Calculated properties

ordered Mg0.75Zn0.25O (space group I4/mmm) / HSE06@PBE / calculated smallest direct gap: 5.038 eV
TiSnO4(100) slab (space group I-4m2), film thickness 7.7 Å / DFT (PBEsol) / calculated smallest direct gap: 3.108 eV